Calculated properties

* Pb6S5Se (Pmmm): r2SCAN lattice constant a 4.247 Å, lattice constant b 6.013 Å, lattice constant c 12.75 Å
* tetragonal Fe4Sn3Ge (P4/mmm): PBEsol lattice constant a 3.012 Å, lattice constant c 12.28 Å, density 9.719 g/cm³, mean distance to the nearest neighbour 2.601 Å, mean distance from Sn to its 8 nearest neighbours 2.663 Å
* monoclinic InMoO4F (C2/m), As_O center (site 3 of 3), 1-in-16 replacement: HSE06 lattice constant a 9.266 Å, lattice constant b 7.135 Å, lattice constant c 9.118 Å, mean distance from the doped site to its nearest neighbour 2.451 Å, change in volume per atom 3.676 %
* palmierite-type strontium orthovanadate, Ir_Sr center (10-fold site), 1-in-6 replacement: HSE06 lattice constant a 5.664 Å, lattice constant c 19.38 Å, mean distance from the doped site to its 10 nearest neighbours 2.678 Å, change in volume per atom -2.211 %